DFT results

r²SCAN predicts that the (131) surface of MnNi5 [#65] (terminated by MnNi5 over MnNi5) has a mean in-plane tensile surface stress of 1.7 N/m.
HSE06 on a learned potential's paths predicts that Ca migration by the vacancy mechanism in CaTa4O11 [P6322] (charge: 2, path: the easiest) has an Em of 1.90 eV.
DD-RSH-CAM predicts that a hydrogen interstitial (H_i) in InAl2As3 [#9] has a (+/-) CTL above the VBM of 1.11 eV and a (+/-) CTL below the CBM of 1.06 eV.
r²SCAN+rVV10 with HSE06 band edges gives Be on Cu's site in Cu2BeSiTe4 [I-42m] (in the growth that favours it most) a formation energy at the VBM for charge state +1 of 0.24 eV and a formation energy at the VBM for charge state 0 of 1.03 eV.
HSE06 predicts that interstitial germanium diffusion in zinc-blende GaAs [#216] (net charge 0) has a ΔEm for 3D migration of 0.80 eV.
HSE06 gives the (001) surface of RbBaMnO4 [#62] (terminated by Ba over 2 O, from the bulk band edges) an E_vac − E_CBM of 1.1 eV.
r²SCAN gives the (010) surface of Ba2Fe2N3 [#64] (terminated by N over Ba) a vacuum work function of 3.3 eV.
r²SCAN with HSE06 band edges gives arsenic replacing germanium (AsGe) in SrGeO3 [#2] (2i site at (0.24, 0.2, 0.86)) a (+/-) CTL above the VBM of 3.58 eV and a (+/-) CTL below the CBM of 1.67 eV.